{"compound": "Mg3Cd2HgS6", "space_group": "Cm", "system": "neutral V_Mg (site 1 of 3), 36 atoms per supercell", "method": "DFT-LDA", "remark": "doubtful: the moment doesn't fit the electron count, so bands are partly filled on this k-mesh", "total magnetic moment per cell [μ_B]": 1.651, "maximum local spin moment [μ_B]": 0.165}
{"compound": "α-Li2O", "system": "Cr_Li, site fraction 1/32", "method": "PBEsol+SOC", "total magnetic moment per cell [μ_B]": 5, "maximum local spin moment [μ_B]": 3.881, "largest absolute orbital contribution to an atom's magnetic moment [μ_B]": 0.011}
{"compound": "stibnite Sb2S3", "space_group": "Pnma", "system": "Ta_Sb (5-fold site), site fraction 1/16", "method": "r2SCAN meta-GGA", "remark": "doubtful: the moment doesn't fit the electron count, so bands are partly filled on this k-mesh", "total magnetic moment per cell [μ_B]": 0.889, "maximum local spin moment [μ_B]": 0.395}
{"compound": "ZrCoCu4", "space_group": "F-43m", "system": "neutral Zr_Co, 24 atoms per supercell", "method": "r2SCAN meta-GGA", "remark": "doubtful", "total magnetic moment per cell [μ_B]": 2.1}
{"compound": "cation-ordered rock-salt Li3NbO4", "system": "Ga_Nb, site fraction 1/4", "method": "DFT-LDA", "total magnetic moment per cell [μ_B]": 2, "maximum local spin moment [μ_B]": 0.531}
{"compound": "wolframite-type MgWO4", "system": "Cd_W, site fraction 1/4", "method": "GGA-PBEsol", "total magnetic moment per cell [μ_B]": 4, "maximum local spin moment [μ_B]": 0.845}
{"compound": "Sb2Se2Te", "space_group": "R-3m", "system": "Pd_Sb, site fraction 1/14", "method": "DD-RSH-CAM", "remark": "doubtful", "total magnetic moment per cell [μ_B]": 3}
{"compound": "Ge-III", "system": "Cr_Ge (site 1 of 2), site fraction 1/48", "method": "r2SCAN meta-GGA", "total magnetic moment per cell [μ_B]": 2, "maximum local spin moment [μ_B]": 3.141}